Calculations on a phosphorus substitutional on calcium (PCa) in CaF2 (calcium fluoride) [Fm-3m, No. 225] with HSE (remark: this charge state isn't settled) yield a shortest P–F separation, defect charge -1 of 2.02 Å, a P dopant offset from the lattice site at q = -1 of 1.17 Å, a shortest P–F separation, defect charge -2 of 1.78 Å, a P dopant offset from the lattice site at q = -2 of 1.07 Å, a shortest P–Ca separation, defect charge -4 of 2.61 Å and a P dopant offset from the lattice site at q = -4 of 1.39 Å.